[HSE03] ordered Hf₂CSi₀.₅Ge₀.₅ in P6̄m2, (112̄0) surface plane, 8.1 Å film (remark: doubtful: it includes the strain energy of another functional's geometry): surface energy = 2.30 J/m²
[SevenNet-0 (machine-learned potential)] vanadium ruthenium oxide VRuO₃ in P1̄, (010) surface plane, 16.9 Å film: surface energy = 1.80 J/m²
[BEEF-vdW] magnesium titanium oxide MgTi₄O₈ in F4̄3m, (001) surface plane, 8.4 Å film (remark: doubtful: it includes the strain energy of another functional's geometry): surface energy = 0.66 J/m²
[PBEsol] VMn₂Ga intermetallic in Fm3̄m, (110) surface plane, 8.1 Å film (remark: doubtful): surface energy = 2.50 J/m²